Computed values

Calculations on the 193Ir nuclear gamma resonance (NGR) spectrum of Cr2MnIrN [Pmm2] with r2SCAN meta-GGA yield an iridium quadrupole splitting Δ of 0.65 mm/s, an EFG Vzz (Ir) of 4.10 ×10²¹ V/m² and an EFG asymmetry parameter η at the Ir site of 0.44.
Calculations on (O2)FeF6 [P-1] with r2SCAN+rVV10 yield an EFG asymmetry parameter η at the Fe site of 0.22.
Calculations on Fe3Al9Si [P63/mmc] with r2SCAN with spin–orbit coupling yield a magnetocrystalline anisotropy constant of 0.046 MJ/m³ and a magnetic anisotropy energy (MAE) of 0.017 meV per magnetic atom.
Calculations on CsPuAu2Sb2 [P-3m1] with r2SCAN+rVV10 yield an EFG asymmetry parameter η at the Cs site of 0.03, an EFG Vzz (Au) of 37.0 ×10²¹ V/m² and an EFG asymmetry parameter η at the Au site of 0.02.
Calculations on KAuTe2 [P4/mbm] with r2SCAN+rVV10 yield an abs(CQ) for Au of 351 MHz and a highest NQR transition frequency for Au of 178 MHz.
With r2SCAN meta-GGA, we obtain for Hf2Au2Al [Cmmm] an abs(CQ) for Au of 484 MHz and a highest NQR transition frequency for Au of 245 MHz.
Calculations on Cu2HgGeSe2S2 [Fmm2] with r2SCAN meta-GGA yield an rms atomic displacement of copper per Cartesian direction at 298 K of 0.135 Å, an rms atomic displacement of mercury per Cartesian direction at 298 K of 0.151 Å, an rms atomic displacement of germanium per Cartesian direction at 298 K of 0.093 Å, an rms atomic displacement of selenium per Cartesian direction at 298 K of 0.104 Å and an rms atomic displacement of sulfur per Cartesian direction at 298 K of 0.103 Å.
With r2SCAN meta-GGA, we obtain for Ba6GaN [R-3] a total magnetic moment per atom of 0.00 μB per atom.
With HSE06 with spin–orbit coupling, we obtain for hole carriers in SrCuSbTe3 [P21/m] a thermopower at 300 K for a doping level of 1e+21 cm⁻³ of 27 μV/K.
Calculations on Ti3GaC2 MAX phase with HSE06 with spin–orbit coupling yield an intrinsic Scc(300 K) of -2 μV/K, an intrinsic Scc(600 K) of -2 μV/K and an intrinsic Scc(900 K) of -7 μV/K.
With r2SCAN+rVV10 with HSE06 band edges, we obtain for the ZnGeO3(0001)/cubic C(111) interface a valence band step from C to ZnGeO3 of -0.39 eV and a conduction band step from C to ZnGeO3 of -1.25 eV.
Calculations on Ba9In4N [I4/m] with r2SCAN meta-GGA yield an EFG Vzz (In) of 3.30 ×10²¹ V/m², an EFG asymmetry parameter η at the In site of 0.09, an abs(CQ) for In of 61.7 MHz and a highest NQR transition frequency for In of 10.3 MHz.
Calculations on a Cl dopant on an O site in cubic spinel zinc indate (defect formation energy minimized over growth conditions) with r2SCAN with HSE06 band edges (remark: further charges may be stable) yield a defect formation energy at mid-gap of -0.53 eV.
With HSE06 hybrid DFT, we obtain for an As monovacancy in Ga4Sb3As [I-42m] a (−1/+1) CTL above the VBM of 0.40 eV and a (−1/+1) CTL below the CBM of 0.48 eV.
With r2SCAN+rVV10 shifted to the HSE06 gap, we obtain for CsTlRuCl6 [P312] a RI at 589 nm of 0.69.
Calculations on monoclinic double perovskite Sr2SmNbO6 with r2SCAN meta-GGA yield a m*_pol (electron) of 1.7 m_0.
Calculations on Cs3Np2O7 [P21/m] with r2SCAN meta-GGA yield a total magnetic moment per atom of 0.00 μB per atom.
Calculations on InVF2 [R-3m] with r2SCAN+U+rVV10 yield a visible light transmittance of a 10 nm film of 60 %.
Calculations on VPd3Pt4 [I4/mmm] with r2SCAN with spin–orbit coupling yield a magnetocrystalline anisotropy constant of 1.19 MJ/m³ and a magnetic anisotropy energy (MAE) of 0.89 meV per magnetic atom.
With HSE06 with spin–orbit coupling, we obtain for hole carriers in cadmium monosulfide [P63mc] a thermopower at 300 K for a doping level of 1e+18 cm⁻³ of 558 μV/K, a thermopower at 300 K for a doping level of 1e+19 cm⁻³ of 362 μV/K, a thermopower at 300 K for a doping level of 1e+20 cm⁻³ of 182 μV/K and a thermopower at 300 K for a doping level of 1e+21 cm⁻³ of 63 μV/K.
With r2SCAN meta-GGA, we obtain for dysprosium(III) formate [R3m] an rms atomic displacement of dysprosium per Cartesian direction at 298 K of 0.071 Å, an rms atomic displacement of hydrogen per Cartesian direction at 298 K of 0.195 Å, an rms atomic displacement of carbon per Cartesian direction at 298 K of 0.099 Å and an rms atomic displacement of oxygen per Cartesian direction at 298 K of 0.105 Å.
Calculations on Sr2Rh3PdSn4 [P-4m2] with r2SCAN meta-GGA yield an A^U of 1.0.
Calculations on K3NpTi2Te6 [C2/m] with r2SCAN+rVV10 yield a ΔE_hull of 24 meV/atom.
Calculations on TiPd3Zn [C2/m] with r2SCAN meta-GGA yield a total magnetic moment per atom of 0.00 μB per atom.
With r2SCAN meta-GGA, we obtain for Ruddlesden-Popper Sr3Fe2O6 [I4/mmm] a slowest spin-wave velocity vsw of 0.41 km s⁻¹.
With DD-RSH-CAM, we obtain for a Sn dopant on a Bi site in thallium bismuth disulfide [R-3m] a (−1/+1) CTL above the VBM of 0.52 eV and a (−1/+1) CTL below the CBM of 0.16 eV.
With r2SCAN with spin–orbit coupling, we obtain for copper manganese antimonide [F-43m] a manganese orbital moment m_orb for S ∥ c of 0.027 Bohr magnetons, a mL(Mn) with spins along the a direction of 0.021 Bohr magnetons and a mL(Sb) with spins along the a direction of 0.002 Bohr magnetons.
Calculations on the 197Au Mössbauer spectrum of CaAu2Zn4 [P42/mnm] with r2SCAN meta-GGA yield a gold quadrupole splitting Δ of 3.37 mm/s, an EFG Vzz (Au) of 31.7 ×10²¹ V/m² and an EFG asymmetry parameter η at the Au site of 0.13.
Calculations on Sc2ZrCo2 [C2/c] with r2SCAN with spin–orbit coupling yield an orbital magnetic moment of scandium with spins along [0.20 0 1] of -0.004 Bohr magnetons, an orbital magnetic moment of cobalt with spins along [0.20 0 1] of 0.029 Bohr magnetons and a Co orbital magnetic moment (spin quantization axis along b) of 0.026 Bohr magnetons.
With r2SCAN meta-GGA, we obtain for the 197Au nuclear gamma resonance (NGR) spectrum of MnPdAu2 [P4/mmm] a gold quadrupole splitting Δ of 1.15 mm/s, an EFG Vzz (Au) of 9.42 ×10²¹ V/m² and an EFG asymmetry parameter η at the Au site of 0.97.
Calculations on hole carriers in hafnium pentatelluride [Cmcm] with r2SCAN with spin–orbit coupling (remark: The undoped crystal's own electrons and holes change the coefficient by 10 μV/K or more up to 10¹⁹ per cm³ at 300 K, up to 10²⁰ at 600 K and up to 10²⁰ at 900 K, and the second set's often at heavier doping and lower temperature too. Those values, of which some even have their sign reversed, hang on the overlap, and on giving electrons and holes the same relaxation time. r2SCAN can close a real gap. HSE06 gives these bands a gap of 0.06 eV) yield a (PF/τ)_max (300 K, abs(S) ≥ 100 μV/K) of 8.2 ×10¹⁰ W/(m K² s) and a (PF/τ)_max (600 K, abs(S) ≥ 100 μV/K) of 27 ×10¹⁰ W/(m K² s).
Calculations on Fe6O7F5 [C2] with r2SCAN meta-GGA yield a Curie temp. of 362 K and a TMF of 821 K.